- Ga3AlP4 in P-43m, As on Ga's site, an ordered alloy: r2SCAN with HSE06 band edges E_ZPL (hole capture, initial charge 0) 1.19 eV, reorganisation energy λ for hole capture by a centre of charge 0 0.16 eV, average phonon energy for hole capture in charge state 0 38 meV, lower bound on the Huang–Rhys factor S for hole capture in charge state 0 4.3, ΔE_b (classical, nonradiative hole capture, q = 0) 1.65 eV, luminescence band width at room temperature for capture of a hole by the defect with charge 0 0.23 eV